Si dangling bond (backed by two Ge and one Si) with added H near the interface of HfO2/SiO2 on Si0.75Ge0.25(001) strained to Si, 0.6 Å into the Si0.75Ge0.25 from interface 4, the lower (001) face of Si0.75Ge0.25 against SiO2 / DFT (r2SCAN) (remark: one site in one model; a lower structure may be missing; the same calculation in HSE06 missed its lab check) / passivation reaction energy (negative if exothermic) exchanging atoms with H2 molecules (Fermi level at mid-gap of Si0.75Ge0.25): -1.00 eV
near-interfacial Si DB (three back bonds to C) with added H in a stack of Al2O3 on (0001)-face 4H-SiC, 0.9 Å into the 4H-SiC from interface 1, the Si face, (0001), of 4H-SiC against Al2O3 / DFT (r2SCAN) (remark: one site in one model; a lower structure may be missing; the same calculation in HSE06 missed its lab check) / passivation reaction energy (negative if exothermic) exchanging atoms with H2 molecules (Fermi level at mid-gap of 4H-SiC): -1.59 eV